Simulation summary

Formula & Symmetry & Case & Theory & Result \\
\hline
Ba3SrO8 & Fmmm & - & DFT (PBEsol) & volume 17 Å³ per atom \\
Mg-Pt-Ga compound Mg$_2$Pt$_3$Ga$_2$ & R$\bar{3}$m, rhombohedral & In replacing Ga, 1 of 14 replaced & PET-OMat-S (machine-learned potential) & substitution energy 0.6 eV \\
ScCr2W3 & Cm & - & DFT (r2SCAN) & density 12.91 g/cm³; mean distance to the nearest neighbour 2.606 Å; lattice constant a 10.00 Å; lattice constant b 3.066 Å; lattice constant c 6.185 Å; β of the conventional cell 108.2 ° \\
La$_2$PTe & R$\bar{3}$m, rhombohedral & S replacing Te, 1 of 7 replaced & DFT (r2SCAN) & density of states within about 0.4 eV of the Fermi level 0.412 states/eV per atom \\
Ge$_3$Si & Pm, monoclinic & - & DFT (r2SCAN) & lattice constant a 6.856 Å; lattice constant b 3.959 Å; lattice constant c 12.98 Å \\
BaScAuTe3 & P21/m & - & mBEEF & mean electron mass 0.48 electron masses \\
Mg$_3$V$_2$O$_8$ (magnesium vanadium oxide) & R$\bar{3}$m, rhombohedral & P replacing O (3-fold site), 1 of 32 replaced & hybrid DFT (HSE06) & substitution energy 6.5 eV \\
AgInSnTe$_4$ (silver indium tin telluride) & I$\bar{4}$, tetragonal & - & hybrid DFT (HSE06) & calculated widest gap near the Fermi level 1.425 eV; calculated gap between filled and empty levels 1.425 eV \\
TaSe$_4$ (tantalum selenide) & C2/c, monoclinic & neutral interstitial Ar atom, 30 atoms/cell & DFT (PBEsol) & density of states within about 0.4 eV of the Fermi level 0.255 states/eV per atom \\
CsReCl6 & R-3 & (11-20) surface, 14.0 Å film & DFT (PBEsol) & work function 6.0 eV \\
ZrSr$_2$GeO$_6$ & Fm$\bar{3}$m, cubic & Sb replacing Ge, 1 of 4 replaced & DFT (PBEsol) & substitution energy 3.7 eV \\
Ba4AuAg2 & C2/m & - & DFT (r2SCAN) & shortest distance between two atoms 2.920 Å \\